monoclinic (P21/c) HfO2 with Sc on 6.25% of the cation sites and compensating vacancies on 1.56% of the O sites (clamped to the polar phase's (111) plane at +1% biaxial strain, in its own lowest orientation, one quasi-random Hf30Sc2O63 cell) was studied in r2SCAN (remark: not checked against measurements), where its average clamped static dielectric constant equals 18.3, its static ε_zz at fixed strain, z along the film normal, the long axis at about 55° and the twofold axis at about 55° to z, and z within the obtuse angle equals 19.5, its mean electronic dielectric constant equals 4.67, its ε_min^S (static, smallest principal value) equals 15.7, its intermediate principal component of the static permittivity tensor (clamped) equals 19.2 and its maximum principal static dielectric constant, strain-clamped equals 20.0.

TiO2:Zr (rutile, 1 Zr_Ti in 8 f.u.) ((110) film clamped to the lattice of IrO2, space group P1, the ideal rutile cell's axes a ≤ b, single domain at 0 K and fixed strain) was studied in LDA (remark: the same calculation in r2SCAN+rVV10 missed its lab check; for one orientation of the dopants; the cell is polar, so this may be a frozen ferroelectric's response; undoped rutile TiO2 comes out much too soft), where its mean static relative permittivity equals 234, its static k value in the film thickness direction equals 171, its static relative permittivity along the a axis equals 184, its static permittivity ε_b equals 179 and its static dielectric constant along c equals 338.

polar o-Hf0.5Zr0.5O2 with 6.25% of the cations replaced by Sm and 1.56% of the O sites left vacant as compensation (stress-free, one quasi-random Hf15Zr15Sm2O63 cell) was studied in PBEsol, where its average clamped static dielectric constant equals 24.6, its static dielectric constant for E ∥ a (long axis), clamped cell equals 21.3, its constant-strain static dielectric constant, b-axis component equals 26.3 and its static relative permittivity ε_r along the polar c-axis at constant strain equals 26.0.

the anatase polymorph of TiO2 with 1 Ga and 1 Ta incorporated substitutionally at Ti sites for every 16 formula units (lowest arrangement found, stress-free, space group Pmm2, the ideal anatase cell's axes a ≤ b, single domain at 0 K and fixed strain) was studied in LDA (remark: the same calculation in r2SCAN+rVV10 missed its lab check), where its mean static relative permittivity equals 40.0, its static relative permittivity along the a axis equals 48.5, its static permittivity ε_b equals 46.5 and its static dielectric constant along c equals 24.9.

Within r2SCAN, Er-doped tetragonal (P42/nmc) Hf0.5Zr0.5O2 with Er on 6.25% of cation sites and compensating vacancies on 1.56% of O sites (clamped to the polar phase's (001) plane at 0% biaxial strain, in its own lowest orientation, one quasi-random Hf15Zr15Er2O63 cell) (remark: the same calculation in r2SCAN+rVV10 missed its lab check; the tetragonal cell is distorted, and is tetragonal only on average; linear only in small fields) is found to have an average clamped static dielectric constant of 47.3, an out-of-plane static permittivity at fixed strain, fourfold axis in plane of 63.7, an ε_min^S (static, smallest principal value) of 21.2, an intermediate principal component of the static permittivity tensor (clamped) of 35.8 and a maximum principal static dielectric constant, strain-clamped of 84.9.

tetragonal (P42/nmc) HfO2 with La on 12.5% of the cation sites and compensating vacancies on 3.12% of the O sites, with the dopants clustered on neighbouring sites (stress-free, Hf28La4O62 cell) was studied in LDA (remark: the same calculation in r2SCAN+rVV10 missed its lab check; the tetragonal cell is distorted, and is tetragonal only on average), where its average clamped static dielectric constant equals 27.4, its ε_min^S (static, smallest principal value) equals 22.7, its intermediate principal component of the static permittivity tensor (clamped) equals 26.1 and its maximum principal static dielectric constant, strain-clamped equals 33.4.

Within PBEsol, In-doped tetragonal (P42/nmc) ZrO2 with In on 6.25% of cation sites and compensating vacancies on 1.56% of O sites (clamped to the polar phase's (111) plane at -2% biaxial strain, in its own lowest orientation, one quasi-random Zr30In2O63 cell) (remark: the same calculation in r2SCAN+rVV10 missed its lab check; linear only in small fields) is found to have an average clamped static dielectric constant of 42.7, a static ε_zz at fixed strain, z along the film normal and the fourfold axis at about 55° to z of 54.0, an ε_min^S (static, smallest principal value) of 20.4, an intermediate principal component of the static permittivity tensor (clamped) of 40.4 and a maximum principal static dielectric constant, strain-clamped of 67.2.

polar orthorhombic (Pca21) ZrO2 with Zn on 3.12% of the cation sites and compensating vacancies on 1.56% of the O sites ((111) film at 0% biaxial strain, one quasi-random Zr31ZnO63 cell) was studied in r2SCAN (remark: not checked against measurements), where its average clamped static dielectric constant equals 25.9, its ε_zz^S (static, z along the film normal) equals 26.1, its mean electronic dielectric constant equals 4.98, its static dielectric constant for E ∥ a (long axis), clamped cell equals 21.6, its constant-strain static dielectric constant, b-axis component equals 27.6 and its static relative permittivity ε_r along the polar c-axis at constant strain equals 28.5.

tetragonal (P42/nmc) ZrO2 with Si on 3.12% of the cation sites (stress-free, one quasi-random Zr31SiO64 cell) was studied in LDA (remark: the same calculation in r2SCAN+rVV10 missed its lab check), where its average clamped static dielectric constant equals 34.0, its ε_min^S (static, smallest principal value) equals 24.9, its intermediate principal component of the static permittivity tensor (clamped) equals 38.4 and its maximum principal static dielectric constant, strain-clamped equals 38.7.

polar o-ZrO2 with 6.25% of the cations replaced by Gd and 1.56% of the O sites left vacant as compensation ((001) film at +1% biaxial strain, one quasi-random Zr30Gd2O63 cell) was studied in LDA (remark: not checked against measurements), where its average clamped static dielectric constant equals 26.9, its ε_zz^S (static, z along the film normal) equals 30.7, its mean electronic dielectric constant equals 5.41, its static dielectric constant for E ∥ a (long axis), clamped cell equals 21.9, its constant-strain static dielectric constant, b-axis component equals 28.2 and its static relative permittivity ε_r along the polar c-axis at constant strain equals 30.7.

Within r2SCAN, Lu-doped tetragonal (P42/nmc) Hf0.5Zr0.5O2 with Lu on 18.8% of cation sites and compensating vacancies on 4.69% of O sites (stress-free, one quasi-random Hf13Zr13Lu6O61 cell) (remark: the same calculation in r2SCAN+rVV10 missed its lab check; the tetragonal cell is distorted, and is tetragonal only on average; nearer to cubic than to tetragonal) is found to have an average clamped static dielectric constant of 31.0, an ε_min^S (static, smallest principal value) of 28.0, an intermediate principal component of the static permittivity tensor (clamped) of 29.2 and a maximum principal static dielectric constant, strain-clamped of 35.7.

Within PBEsol, polar orthorhombic (Pca21) HfO2 ((101) film at +3% biaxial strain) (remark: not checked against measurements) is found to have an average clamped static dielectric constant of 27.3, an ε_zz^S (static, z along the film normal) of 23.3, a mean electronic dielectric constant of 5.12, a static dielectric constant for E ∥ a (long axis), clamped cell of 21.3, a constant-strain static dielectric constant, b-axis component of 31.5 and a static relative permittivity ε_r along the polar c-axis at constant strain of 29.1.

Within LDA, W-substituted orthorhombic Pca2_1 HfO2 (W on 12.5% of cation sites) compensated by vacancies on 6.25% of cation sites (stress-free, one quasi-random Hf26W4O64 cell) is found to have an average clamped static dielectric constant of 23.6, a static dielectric constant for E ∥ a (long axis), clamped cell of 20.4, a constant-strain static dielectric constant, b-axis component of 24.9 and a static relative permittivity ε_r along the polar c-axis at constant strain of 25.6.

Within r2SCAN, Ca-doped tetragonal (P42/nmc) ZrO2 with Ca on 3.12% of cation sites and compensating vacancies on 1.56% of O sites (clamped to the polar phase's (001) plane at 0% biaxial strain, in its own lowest orientation, one quasi-random Zr31CaO63 cell) (remark: the same calculation in r2SCAN+rVV10 missed its lab check) is found to have an average clamped static dielectric constant of 58.7, an out-of-plane static permittivity at fixed strain, fourfold axis in plane of 79.7, an ε_min^S (static, smallest principal value) of 19.2, an intermediate principal component of the static permittivity tensor (clamped) of 71.2 and a maximum principal static dielectric constant, strain-clamped of 85.7.

Within LDA, Ga-substituted anatase TiO2 with 2 Ga on the Ti sublattice and 1 vacancy on the O sublattice per 12 f.u. (lowest arrangement found, stress-free, space group C2/m, the ideal anatase cell's axes a ≤ b, single domain at 0 K and fixed strain) (remark: the same calculation in r2SCAN+rVV10 missed its lab check) is found to have a mean static relative permittivity of 29.3, a static relative permittivity along the a axis of 31.4, a static permittivity ε_b of 35.6 and a static dielectric constant along c of 21.0.

Within PBEsol, Sc-Mo co-doped m-ZrO2 (P21/c), 6.25 cat% Sc and 3.12 cat% Mo (stress-free, one quasi-random Zr29Sc2MoO64 cell) is found to have an average clamped static dielectric constant of 21.3, an ε_min^S (static, smallest principal value) of 17.2, an intermediate principal component of the static permittivity tensor (clamped) of 22.2 and a maximum principal static dielectric constant, strain-clamped of 24.5.